DFT results

* RbF·H2O [Pnma], electrons: HSE06+SOC Seebeck coefficient S at T = 900 K and doping concentration 1e+18 cm⁻³ -548 uV/K, Seebeck coefficient S at T = 900 K and doping concentration 1e+19 cm⁻³ -352 uV/K, Seebeck coefficient S at T = 900 K and doping concentration 1e+20 cm⁻³ -167 uV/K
* CsGdCdTe3 [Cmcm], at 300 K: r2SCAN+rVV10 κ$_L$ along a in a single 100 nm grain 1.2 W m⁻¹ K⁻¹, κ$_L$ along b in a single 100 nm grain 0.36 W m⁻¹ K⁻¹, intragrain lattice thermal conductivity along c for a grain size of 100 nm 0.87 W m⁻¹ K⁻¹